Simulation summary

orthorhombic Nb2VNi (No. 40) (+1.6% uniaxial strain along [010], other dimensions held) was studied in DFT-r2SCAN, where its N(E) within ~0.2 eV of EF equals 1.301 states/eV per atom, its E_strain equals 3.647 meV/atom and its longitudinal stress in uniaxial tension (+) or compression (−) equals 4.674 GPa.
Within rMS-RPBEl, orthorhombic RuCoNiCu2Al5 (No. 38) (-1.2% uniaxial strain along [001]) is found to have a N(E) within ~0.2 eV of EF of 0.255 states/eV per atom, a degree of spin polarisation around EF of 9.98 % and a largest atomic spin magnetic moment of 0.575 μ_B.
Within DFT (LDA), orthorhombic Mg2AlSi2 (No. 71) (-1.6% uniaxial strain along [010]) is found to have a N(E) within ~0.2 eV of EF of 0.322 states/eV per atom, an E_strain of 2.818 meV/atom and a longitudinal stress in uniaxial tension (+) or compression (−) of -3.103 GPa.
Within SOGGA, trigonal SrCd5Bi4 (No. 164) (+0.5% uniaxial strain along [11-20]) is found to have a N(E) within ~0.2 eV of EF of 0.275 states/eV per atom.
hexagonal Mg2AgAl (No. 194) was studied in DFT (LDA), where its N(E) within ~0.2 eV of EF equals 0.287 states/eV per atom.
rhombohedral TiIn2AlO6 (No. 146) (-1% biaxial strain in the (0001) plane) was studied in r2SCAN-L, where its N(E) within ~0.2 eV of EF equals 0.455 states/eV per atom, its degree of spin polarisation around EF equals 94.62 % and its largest atomic spin magnetic moment equals 0.780 μ_B.
tetragonal LuOs2Ge2 (No. 139) was studied in MGGAC, where its N(E) within ~0.2 eV of EF equals 0.640 states/eV per atom.
rhombohedral Ta5W3 (No. 155) was studied in vdW-DF-C09, where its N(E) within ~0.2 eV of EF equals 1.074 states/eV per atom.
1T-TiSe2 (P-3m1) (-1.5% uniaxial strain along [1-100]) was studied in DFT (LDA), where its N(E) within ~0.2 eV of EF equals 0.335 states/eV per atom and its Fermi-surface average of vF equals 3.757 10⁵ m/s.
hexagonal Sc4InSnC2 (No. 187) was studied in DFT-PBEsol, where its N(E) within ~0.2 eV of EF equals 0.483 states/eV per atom, its shear modulus (VRH average) equals 61.05 GPa, its Young's modulus (Voigt–Reuss–Hill average) equals 150.9 GPa, its elastic constant C11 equals 190.3 GPa, its elastic constant C12 equals 63.49 GPa and its elastic constant C13 equals 41.62 GPa.
Within DFT (LDA), a sheet of TaMoS2Se2 is found to have a N(E) within ~0.2 eV of EF of 0.543 states/eV per atom.
Sc2Ti3N4 (P-3m1) was studied in optPBE-vdW, where its N(E) within ~0.2 eV of EF equals 0.478 states/eV per atom.